Calculated properties

transition-state theory on HSE06-D3(BJ)//r2SCAN+rVV10 run on amorphous SiO2 surface bearing 4.1 OH groups per nm², reaction O-H* + Hf(MeCp)2Me(OMe) → O-Hf(MeCp)2(OMe)* + CH4 (Hf(MeCp)2Me(OMe) = methoxo(methyl)bis(methylcyclopentadienyl)hafnium) at a full inhibitor layer of (dimethylamino)trimethylsilane (bound by SiMe3(NMe2) + H* → SiC3H9* + C2H7N; 2.8 per nm²), 1.45 nm² supercell, gas pressure 10 Pa (remark: not checked against measurements; a structure isn't fully relaxed; from a constrained structure, not a true saddle; one patch of a glass that a learned potential made; the final products' energy is unknown; the slab has a lower form; with estimated vibrations) finished: log10 of the site-normalised net rate (s⁻¹) at 150 °C, parallel reactions not considered = -38.9, log10 of the site-normalised net rate (s⁻¹) at 250 °C, parallel reactions not considered = -32.2, log10 of the site-normalised net rate (s⁻¹) at 350 °C, parallel reactions not considered = -27.6
r2SCAN molecular dynamics run on fluorinated monoclinic HfO2(-111) at a coverage of 18.3 F nm⁻², recoil ejection of F from the surface, single trajectory, F bonded to 2 Hf atoms of the slab and 0.78 Å lower than the highest atom, given 8.674 eV of kinetic energy along the outward normal, 1.31 nm² supercell, T = 0 K finished: displacement of F along the outward surface normal after 5.89 fs = 0.54 Å, displacement of F along the outward surface normal after 12.54 fs = 1.07 Å, displacement of F along the outward surface normal after 19.02 fs = 1.51 Å, displacement of F along the outward surface normal after 28.17 fs = 2.04 Å, displacement of F along the outward surface normal after 38.96 fs = 2.56 Å, displacement of F along the outward surface normal after 51.13 fs = 3.08 Å
rev-vdW-DF2//r2SCAN+rVV10 run on HBr adsorbate on Si(111) with a complete Si–H termination layer, adsorbed without dissociation, 0.87/nm² (remark: not checked against measurements) finished: adsorption energy, defined as E(adsorbate/surface) − E(surface) − E(free adsorbate) = -0.14 eV
vdW-DF2 run on adsorbed WCl5 on the distorted bare c-TaN(100) surface, adsorbed without dissociation, 0.65/nm² (remark: the same calculation in r2SCAN+rVV10 missed its lab check; the thin slab distorts; the surface is metastable, as it has a lower form) finished: adsorption energy, defined as E(adsorbate/surface) − E(surface) − E(free adsorbate) = -5.48 eV
HSE06 on r2SCAN geometries run on amorphous 3:1:2 indium-gallium-zinc oxide, O atom (bonded to 2 In, 1 Ga and 1 Zn; 3.88 Å from the defect) at interstitial H (charge +1; as a hydroxyl; nearest metals In at 2.4 Å, In at 2.6 Å, In at 2.8 Å, In at 2.9 Å and In at 3.4 Å) (remark: such values missed their lab check; a learned potential made the glass) finished: NQCC C_Q for ¹⁷O = 2.79 MHz
RPBE-D3//r2SCAN+rVV10 run on N2O/β-Si3N4(0001) with 6.0 NH2 and 6.0 NH per nm², adsorbed without dissociation, 0.67/nm² (remark: not checked against measurements) finished: adsorption energy, defined as E(adsorbate/surface) − E(surface) − E(free adsorbate) = -0.23 eV
BEEF-vdW on rescaled rev-vdW-DF2 geometries run on Ag in place of one Nb atom 0.7 Å below the Si-terminated NbSi2(10-12) surface (remark: the same calculation in rev-vdW-DF2 missed its lab check on pure metals; a host atom moved far off its site) finished: formation energy of substitutional Ag on the Nb site (referenced to the elemental solids) = 1.94 eV, solute segregation energy (zero at the corresponding site 4.1 Å deep, negative where this site is more stable) = -1.80 eV
r2SCAN ΔSCF on r2SCAN+rVV10 geometries run on Ru(0001) slab with an ordered (2×2) overlayer of O adatoms in threefold hcp positions (¼ monolayer), O atom (bonded to H and C; donating 2 H bonds to O) of intact adsorbed acetylacetone (enol), surface coverage 0.99 nm⁻² (remark: not checked against measurements) finished: core-level O 1s binding-energy shift (relative to O bonded to H and C in gaseous Hacac, after adding the adsorbate-free surface's work function) = -0.31 eV, initial-state part of the O 1s shift (relative to O bonded to H and C in gaseous Hacac, after adding the adsorbate-free surface's work function) = 1.81 eV, final-state (screening) part of the O 1s shift (relative to O bonded to H and C in gaseous Hacac, after adding the adsorbate-free surface's work function) = -2.12 eV
PBEsol run on aluminum-doped HfO2 in the polar Pca2_1 phase, Al on 12.5% of cation sites with compensating V_O on 3.12% of O sites, (001) film with εxx = εyy = 0% in the film plane, one quasirandom Hf28Al4O62 supercell, monodomain, index 1 for the long axis, index 3 for the polarization direction relative to fluorite (remark: not checked against measurements; a more distorted form of the stress-free polar phase is lower) finished: elastic tensor component C11 = 254 GPa, elastic tensor component C22 = 349 GPa, elastic tensor component C33 = 334 GPa, elastic tensor component C23 = 111 GPa, elastic tensor component C13 = 62 GPa, elastic tensor component C12 = 101 GPa
BEEF-vdW on rescaled rev-vdW-DF2 geometries run on subsurface interstitial H in stepped Mo(321), weakest-bound of 6 H_ads per cell (10.8 nm⁻²) taken to its lowest-energy H_sub site ≤ 2.15 Å deep, the rest remaining H_ads (remark: the same calculation in rev-vdW-DF2 missed its lab check on pure metals) finished: E − E(H on surface) = 1.08 eV
rev-vdW-DF2 run on reaction Ru(EtCp)* → Ru(cyclo[C(CHCH3)CHCHCHCH])* + H* on Ru/Si-terminated CsCl-type RuSi(110) finished: C-H bond length in the transition state (breaking bond) = 1.94 Å, magnitude of the imaginary vibrational wavenumber at the saddle point, slab kept rigid = 161 cm^-1, net QTAIM charge on the adsorbate in the transition state = -0.44 e, ΔE_ZPE‡ for the forward reaction = -0.19 eV
LC-ωPBE-D3(BJ)/SMD//B3LYP-D4 run on H2O2 + GeH(GeH3)3 reaction yielding H2O + Ge(OH)(GeH3)3 in water, un-ionized molecules at 1 M in pure water, without explicit solvation (remark: checked against only a few measurements) finished: reaction Gibbs energy ΔrG at 25 °C = -348.1 kJ mol⁻¹
a collision-limit estimate on ωB97M-V//PBE0-D3(BJ) with Lindemann falloff run on gas-phase reaction EtCpH → cyclo[C(CH2)CH2CHCHCH] + CH3, EtCpH: 1-ethylcyclopentadiene (remark: not checked against measurements) finished: log10 of an upper bound on the rate constant in s⁻¹ at 300 °C, in 100 Pa of N2 = -7.9
r2SCAN + SOC + Boltzmann transport with a constant mean free path run on cubic IrLaSi (P2_13), cell and coordinates from the r²SCAN meta-GGA (remark: not checked against measurements) finished: transverse orbital magnetoresistance Δρ/ρ at Bλ = 100 T nm (averaged over three axes) = 1.0 %, transverse orbital magnetoresistance Δρ/ρ at Bλ = 1000 T nm (averaged over three axes) = 41 %, three-axis-averaged longitudinal orbital magnetoresistance at Bλ = 100 T·nm = 0.30 %, three-axis-averaged longitudinal orbital magnetoresistance at Bλ = 1000 T·nm = 5.8 %
HSE06 run on zinc-blende SiGe (F-43m), interstitial Co, an ordered alloy, net spin 2 μB at charge +1 and 3 μB at charge 0 finished: (1+/0) thermodynamic transition level above the valence band edge = 1.01 eV, (1+/0) thermodynamic transition level below the conduction band edge = 0.08 eV
rev-vdW-DF2 run on Ta substituting for one Al atom at a depth of 5.5 Å in Al-terminated γ-TiAl(110), 4-atom cell indexing finished: height of Ta relative to the top atomic plane of the clean surface = -5.51 Å, off-center displacement of Ta = 0.03 Å, d_min(Ta–Ti) = 2.79 Å, d_min(Ta–Al) = 2.83 Å, Ta Bader charge = -1.10 e, max. host atom displacement = 0.07 Å